{"compound": "CdMgSeTe", "space_group": "I2₁2₁2₁", "system": "Al_{Mg}, 25% Al-doped", "method": "HSE06", "calculated width of the largest electronic gap close to EF [eV]": 1.374, "calculated HOMO-LUMO gap [eV]": 0.000}
{"compound": "CoPtZr₄", "space_group": "P4/mcc", "method": "EAM (force field)", "bulk modulus [GPa]": 130}
{"compound": "Au₂BaCaMg", "space_group": "I4̄m2", "system": "V_{Ca}⁰, 25 atoms per supercell", "method": "HISS", "electronic density of states near the Fermi level (within about 0.4 eV) [states/eV per atom]": 0.485}
{"compound": "Ag4Al3", "space_group": "R3", "method": "PBEsol", "electronic density of states near the Fermi level (within about 0.4 eV) [states/eV per atom]": 0.304}
{"compound": "Ru₂Ta₃W (1 0 1) surface", "space_group": "P4/mmm", "system": "film 6.0 angstroms in thickness", "method": "r2SCAN", "avg. NN distance rNN [Å]": 2.589, "film thickness (nucleus to nucleus) [Å]": 4.630, "shortest nearest-neighbor distance [Å]": 2.531}
{"compound": "CaPPd₂Si", "space_group": "I4mm", "method": "TM", "electronic density of states near the Fermi level (within about 0.4 eV) [states/eV per atom]": 0.436}
{"compound": "Hf₃O₁₂Sr₄Zr", "space_group": "P1̄", "system": "As_{O} (site 6 of 6), substituted fraction x = 1/24", "method": "vdW-DF2", "remark": "doubtful: it includes the strain energy of another functional's geometry", "substitutional energy [eV]": 8.79}
{"compound": "La₂N₃Ru", "space_group": "Immm", "method": "PBEsol", "electronic density of states near the Fermi level (within about 0.4 eV) [states/eV per atom]": 0.664}
{"compound": "Ag₂Al₂Ba (1 0 0) surface", "space_group": "I4/mmm", "system": "film 6.7 angstroms in thickness", "method": "r2SCAN", "WF [eV]": 3.04}
{"compound": "Au₄NiY₅", "space_group": "P4/mmm", "method": "r²SCAN+rVV10", "electronic density of states near the Fermi level (within about 0.2 eV) [states/eV per atom]": 0.595}
{"compound": "MgTaTi (1 1 0) surface", "space_group": "P4/nmm", "system": "film 9.2 angstroms in thickness", "method": "HSEsol", "electronic density of states near the Fermi level (within about 0.2 eV) [states/eV per atom]": 0.725}
{"compound": "As₂GaSe₃Y₆", "space_group": "C2/m", "system": "V_{Y}⁰ (next to 2 As, 1 Ga and 3 Se), 36 atoms per supercell", "method": "PBEsol", "remark": "doubtful: it relaxed to a cell whose proportions differ from the given one's by over 8%", "electronic density of states near the Fermi level (within about 0.4 eV) [states/eV per atom]": 0.321}
{"compound": "Ag2Cu3NiSn2", "space_group": "Pm", "system": "neutral Ag vacancy (next to 2 Ag, 4 Cu, 2 Ni and 4 Sn), 32-atom cell, from the pure elements", "method": "PET-OMAD-S (machine-learned potential)", "E_form [eV]": 0.34}
{"compound": "CNa₂S₃", "space_group": "C2/c", "system": "Mg_{Na}, substituted fraction x = 1/12", "method": "r2SCAN", "lattice parameter a [Å]": 9.968, "lattice parameter b [Å]": 6.235, "unit cell dimension c [Å]": 8.551, "mean dopant-site bond length (CN = 8) [Å]": 2.737, "volume change per atom [%]": -1.778}
{"compound": "Cs₂H₆NaSc", "space_group": "Fm3̄m", "system": "V_{H}⁰, 40-atom supercell, referenced to the pure elements", "method": "HSE06", "E_form [eV]": 1.26}
{"compound": "AgLaYZn", "space_group": "F4̄3m", "method": "HSE06", "electronic density of states near the Fermi level (within about 0.2 eV) [states/eV per atom]": 0.640, "mean Fermi velocity ⟨vF⟩ [10⁵ m/s]": 4.639}